MnZn5 (P-62m); r2SCAN; calculated density 7.45 g/cm³; formation energy ΔE_cp relative to the most competing phases 31 meV atom⁻¹; cohesive energy of the solid 1.80 eV atom⁻¹; Fermi-level density of states 0.26 per eV per atom
Zn3Sr2As2O2 (I4/mmm); r²SCAN+rVV10; bulk modulus 78 GPa
In5PdCa (P4/mmm); PBEsol; shear modulus G 27 GPa; elastic modulus 71 GPa
(11-21)-oriented hexagonal niobium disilicide surface; BEEF-vdW, on RPBE's structures; adsorption energy ΔE_O calculated with the BEEF-vdW functional -1.29 eV
Th2Co2Tl (P4/mbm), (201) surface; r2SCAN (remark: on (201), next to Co and Th); r²SCAN co-adsorption energy of adjacent NH3 fragments -1.56 eV
Pt4Ni3 (I4/mmm); r2SCAN; highest magnetic moment on any atom 1.03 Bohr magnetons; saturation magnetic polarisation J_s 0.53 T; abs(P(E_F)) 56 %; energy of the lowest non-ferromagnetic order relative to the ferromagnetic state 7 meV per magnetic atom
Sc16NiCa7Se32 (C2/m); r2SCAN; ΔE_f -1.97 eV atom⁻¹
Nb36ZnSr5O96 (C2); r2SCAN; average volume per atom 12.9 Å3/atom
(1 0 0)-oriented FeMnP2 surface (Pmc21); r2SCAN; surface formation energy 1.62 J/m2
GaIn7O12 (C2/c); r2SCAN; calculated density 6.98 g/cm³; formation energy ΔE_cp relative to the most competing phases 19 meV atom⁻¹; cohesive energy of the solid 4.55 eV atom⁻¹
(1 1 0)-oriented LuSmO3 surface (Pnma); r2SCAN; surface formation energy 1.55 J/m2
La2ScSi2 (P4/mbm); r²SCAN+rVV10; calculated density 4.96 g/cm³; formation energy ΔE_cp relative to the most competing phases 9 meV atom⁻¹; cohesive energy of the solid 5.22 eV atom⁻¹; Fermi-level density of states 0.60 per eV per atom
BaGdCuO5B (P4bm), neutral V(O); r2SCAN; M_tot(with vacancy) − M_tot(pristine) 0.00 Bohr magnetons
BiSr6O8 (Fm-3m); r2SCAN; calculated density 5.33 g/cm³; formation energy ΔE_cp relative to the most competing phases 34 meV atom⁻¹; cohesive energy of the solid 5.01 eV atom⁻¹; Fermi-level density of states 0.20 per eV per atom
olivine-type beryllium aluminium oxide; r²SCAN+U; calculated density 3.71 g/cm³; formation energy ΔE_cp relative to the most competing phases -16 meV atom⁻¹; vs lab value: density 3.73 g/cm³ (chrysoberyl)
MnPd3Ge2 (Pnma), (110) surface; r2SCAN; surface formation energy 1.23 J/m2
NiIn2O4 (Imma), (110) surface; r2SCAN; ionisation energy 4.90 eV
(0 1 0)-oriented Sc3CO2 surface (Immm); r2SCAN (remark: on (010), next to C and Sc, at a higher saddle than the lowest, with the bond at 2.02 Å); E_TS for N2 dissociation in r2SCAN 0.852 eV
FeBa3SbO7 (Cmcm); r²SCAN+U; highest magnetic moment on any atom 3.92 Bohr magnetons; saturation magnetic polarisation J_s 0.00 T; energy of the lowest non-ferromagnetic order relative to the ferromagnetic state -28 meV per magnetic atom
LaNb2O6 (P-1); r2SCAN; ΔE_f -3.17 eV atom⁻¹
(1 1 1)-oriented antiperovskite GaCo3N surface; r2SCAN; workfunction 5.05 eV
AlCo2Fe2 (I4/mmm); r2SCAN; bulk modulus 190 GPa
Sn2Sb2Te4S (P-3m1); the study of doping limits (r²SCAN+rVV10, against HSE06's band edges); n-type Fermi-level pinning position below the conduction band edge 0.423 eV; p-type Fermi-level pinning energy above the valence-band maximum -0.33 eV
(1 1 2)-oriented Bi3AgPd12 surface (P4/mmm); r2SCAN; workfunction 4.53 eV
ErFe5Al7 (Imm2), (010) surface; r2SCAN; surface formation energy 1.83 J/m2
Fe8Zn (I4/mmm), (101) surface; r2SCAN; workfunction 4.03 eV
Mn4CaSi2 (P42/mnm); r2SCAN; mean E_vac for a set of vacancies 1.87 eV
tetrapotassium cadmium hexachloride (R-3c); r²SCAN+rVV10; shear modulus G 12 GPa; elastic modulus 30 GPa
CoBaSi2 (Cmcm); r2SCAN; calculated band gap 0.00 eV
CuLa2Sb4 (P-4m2); r2SCAN; net spin moment 0.00 μB per atom
Ca9SrBa17O27 (P3m1); PBE0; calculated density 5.37 g/cm³; formation energy ΔE_cp relative to the most competing phases 86 meV atom⁻¹
Al32C16OSe8S7 (I-4); r²SCANh; calculated band gap 2.36 eV